K2TlAsCl6 (R3, no. 146)
functional: hybrid DFT (HSE06)
theoretical Eg^dir: 2.961 eV

Si2CSn (Fmm2, no. 42), +1.5% isotropic strain within the (010) plane
functional: hybrid DFT (HSE06)
theoretical Eg^dir: 0.381 eV
elastic strain energy: 6.287 meV atom⁻¹
half-trace of the in-plane stress tensor (compression negative): 3.512 GPa

CsK2Cu3As2 (R-3m, no. 166), external pressure of 8 GPa
functional: DFT (r2SCAN)
theoretical Eg^dir: 0.711 eV

Ba3InO4F (I4/mcm)
functional: hybrid DFT (HSE06)
theoretical Eg^dir: 4.778 eV

Na2MgSiS4 (I-42m, no. 121)
functional: LDA (VWN)
theoretical Eg^dir: 3.267 eV

GeClBr (C2/m, no. 12), external pressure of 4 GPa
functional: hybrid DFT (HSE06)
theoretical Eg^dir: 2.922 eV

Cd2HfSnO6 (R3), -3% biaxial strain in the (0001) plane
functional: LC-ωPBE
theoretical Eg^dir: 9.288 eV

Ga2BiSbO8 (Immm, no. 71), with the lattice vectors of Al2BiSbO8
functional: DFT (r2SCAN)
theoretical Eg^dir: 1.061 eV

K2GeCl6 (I4/m, no. 87), sheared by +1.5% between the [100] and [001] axes
functional: evGW@r2SCAN
theoretical Eg^dir: 5.676 eV

Ca4N2BrI (R-3m, no. 166)
functional: hybrid DFT (HSE06)
theoretical Eg^dir: 3.506 eV

Cd2HgTe3 (P-4m2, no. 115)
functional: r2SCAN+SOC
theoretical Eg^dir: 0.290 eV

ScY2LuO6 (P3m1)
functional: hybrid DFT (HSE06)
theoretical Eg^dir: 5.846 eV